Computed values

WTiCAl in R3m by PW91 → volume 13.8 Å³ per atom
Ti3V2N5 in R-3m, uniaxial [0001] strain of +2% by GFN1-xTB (tight binding) → volume 8.5 Å³ per atom
LaYCuS4 in I4mm, at 15 GPa by PET-MAD-S 1.6 (machine-learned potential) → volume 17.9 Å³ per atom
BaSrTi2O6 in R3m by PET-OMat-S+D3(BJ) (machine-learned potential) → volume 12.6 Å³ per atom
Zr9Fe2P4 in P4/mbm by DFT-PBE → volume 17.8 Å³ per atom
CaNi2Ga9 in P6/mmm by DFT-PBE → volume 17.9 Å³ per atom
ordered Ga0.25Al0.75N in Pm, uniaxial [100] strain of -3% by DFT-PBE → volume 10.7 Å³ per atom
AsB3O6 in C2, uniaxial [001] strain of +2% by DFT-PBEsol → volume 11.1 Å³ per atom